LaIr₂SnGe (space group P4/nmm, no. 129), indium dopant on a germanium site, substituted fraction x = 1/8 / optB88-vdW (remark: doubtful: it includes the strain energy of another functional's geometry) / ΔE_sub 0.7 eV
Ba₃RhC₃N₃ (space group P6₃/m, no. 176), aluminum dopant on a carbon site, substituted fraction x = 1/12 / r2SCAN+D3(BJ) / ΔE_sub 1.8 eV
Hf4GaSnN2 (space group P-6m2), Zr substituting for Hf (site 2 of 2), 1 in 16 / rev-vdW-DF2 (remark: doubtful: it includes the strain energy of another functional's geometry) / ΔE_sub 0.0 eV
A15 V₃Au, hafnium dopant on a vanadium site, substituted fraction x = 1/24 / LDA (remark: doubtful: it includes the strain energy of another functional's geometry) / ΔE_sub -0.2 eV
Y4RhNi3 (space group Pmm2), Fe substituting for Ni (site 1 of 3), 1 in 12 / r²SCAN / ΔE_sub 1.2 eV
ZrCuGa (space group Pnma, no. 62), manganese dopant on a copper site, substituted fraction x = 1/8 / SevenNet-0 (machine-learned potential) / ΔE_sub 0.4 eV
ordered TaPtSe₂.₅Te₁.₅ (space group P3m1, no. 156), bromine dopant on a selenium site (site 5 of 5), substituted fraction x = 1/20 / rVV10 / ΔE_sub -0.2 eV
2H-WTe₂, cerium dopant on a tungsten site, substituted fraction x = 1/8 / LDA (remark: doubtful: it includes the strain energy of another functional's geometry) / ΔE_sub -0.3 eV
Ti5Se4 (space group I4/m), Zr substituting for Ti (7-fold site), 1 in 15 / optB88-vdW (remark: doubtful: it includes the strain energy of another functional's geometry) / ΔE_sub 0.0 eV
Ge6Si3C (space group I-4m2), Sn substituting for C, 1 in 5 / r²SCAN / ΔE_sub -2.9 eV
Ti₃Ru (space group Fm3̄m, no. 225), tungsten dopant on a titanium site (next to 4 Ru and 4 Ti), substituted fraction x = 1/24 / GGA-PBEsol (remark: doubtful: the cells may be in different spin or electronic states, so their differences needn't come from the stated change) / ΔE_sub 0.1 eV
HfWSi (space group Pnma, no. 62), chromium dopant on a tungsten site, substituted fraction x = 1/8 / LDA (remark: doubtful: it includes the strain energy of another functional's geometry) / ΔE_sub 0.2 eV
La₂YSb₂ (space group P4/mbm, no. 127), tin dopant on an antimony site, substituted fraction x = 1/16 / SG4 (remark: doubtful: it includes the strain energy of another functional's geometry) / ΔE_sub 0.6 eV
In₃GaAl₂Sb₆ (space group Pmm2, no. 25), phosphorus dopant on an antimony site (site 3 of 4), substituted fraction x = 1/24 / r²SCAN / ΔE_sub -0.3 eV
MgZrRhAl (space group F4̄3m, no. 216), silicon dopant on an aluminum site, substituted fraction x = 1/8 / PBEsol+D3(BJ)-ATM / ΔE_sub 0.4 eV
In4Ga4SSe7 (space group Cm), Sn substituting for Ga (site 1 of 4), 1 in 8 / r²SCAN (remark: doubtful: it includes the strain energy of another functional's geometry) / ΔE_sub 1.5 eV
laitakarite (Bi₄Se₃), lutetium dopant on a bismuth site (3-fold site), substituted fraction x = 1/16 / rVV10 / ΔE_sub -0.6 eV
Pd₆CuIn (space group P4/mmm, no. 123), silver dopant on a palladium site (next to 2 Cu, 2 In and 8 Pd), substituted fraction x = 1/24 / HSE06 / ΔE_sub 0.2 eV
CaRh4P3 (space group P4/mmm), Pt substituting for Rh, 1 in 16 / GGA-PBEsol / ΔE_sub 0.7 eV
Sb₁₀Se₃ (space group R3̄m, no. 166), phosphorus dopant on a selenium site (6-fold site), substituted fraction x = 1/12 / HSE06+D3(BJ) (remark: doubtful: it includes the strain energy of another functional's geometry) / ΔE_sub 0.7 eV
Ba₃SrNb₂O₉ (space group P3̄m1, no. 164), hydrogen dopant on an oxygen site (6-fold site), substituted fraction x = 1/18 / r²SCAN / ΔE_sub 5.1 eV
VRh (space group P4/mmm), W substituting for V, 1 in 16 / SevenNet-l3i5 (machine-learned potential) / ΔE_sub 0.3 eV
FeCo3Ga2 (space group P4/mmm), Mn substituting for Fe, 1 in 4 / r²SCAN (remark: doubtful: the cells may be in different spin or electronic states, so their differences needn't come from the stated change) / ΔE_sub -0.1 eV
Te4O9 (space group R-3), Ag substituting for Te (6-fold site), 1 in 8 / LDA (remark: doubtful: it includes the strain energy of another functional's geometry) / ΔE_sub 6.9 eV
InVO₄-I, tantalum dopant on a vanadium site (site 1 of 2), substituted fraction x = 1/4 / HSE06 / ΔE_sub -1.2 eV
CoPt₄Ni₃Si₈ (space group Pm, no. 6), gold dopant on a platinum site (site 1 of 4), substituted fraction x = 1/8 / r²SCAN / ΔE_sub 2.0 eV
ordered LiCl₀.₇₅Br₀.₂₅ (space group Pm3̄m, no. 221), mercury dopant on a lithium site (next to 6 Cl), substituted fraction x = 1/16 / GGA-PBEsol / ΔE_sub 4.0 eV
YSc₂Rh₃ (space group P4/mmm, no. 123), gold dopant on a rhodium site (13-fold site), substituted fraction x = 1/12 / GGA-PBEsol / ΔE_sub 0.3 eV
Sb2SeTe2 (space group P-1), Br substituting for Se (6-fold site), 1 in 6 / PET-MAD-S 1.6+D3(BJ) (machine-learned potential) / ΔE_sub -0.3 eV
wolframite-type GaTaO₄, silver dopant on a gallium site, substituted fraction x = 1/4 / r2SCAN+D3(BJ) / ΔE_sub 6.3 eV
Ag5Al3 (space group P-4m2), Ga substituting for Al (next to 8 Ag and 4 Al), 1 in 12 / LAK (remark: doubtful: it includes the strain energy of another functional's geometry) / ΔE_sub 0.1 eV
ScRh₂PtB (space group P2/m, no. 10), zinc dopant on a platinum site, substituted fraction x = 1/6 / HSE06 (remark: doubtful: it includes the strain energy of another functional's geometry) / ΔE_sub 1.9 eV